An O atom (bonded to 2 In and 1 Ga; 3.49 Å from the defect) at an O vacancy with one H 2.6 Å away (charge -1; as H on metal; the missing O was bonded to 2 In and 1 Ga; the metals nearest to the vacant site are In at 1.4 Å, In at 1.9 Å, Ga at 2.2 Å, In at 3.4 Å and In at 3.4 Å) in amorphous In-Ga mixed oxide with a molar In-to-Ga ratio of 2:1 was studied in HSE06 on r2SCAN geometries (remark: such values missed their lab check; a learned potential made the glass; metals trap two of the electrons, and in HSE06 such forms are almost never as stable as charge +1), where its quadrupole coupling C_Q of ¹⁷O equals 6.13 MHz.